Formula	Case	Functional	Remark	d_min(Zr–O) [Å]	Maximum Zr–O bond length [Å]	Zr–O bond length to the adsorbate [Å]
OH-terminated m-ZrO2(-111) (4.5 bridging OH nm⁻²)	surface Zr atom (bonded to 6 O, and to O of the adsorbate; 1.3 Å below the adsorbate-free surface's top heavy atom) beside intact adsorbed H2O, adsorbed at an areal density of 0.75/nm²	r²SCAN+rVV10	a bond of the surface opens	2.05	2.26	2.26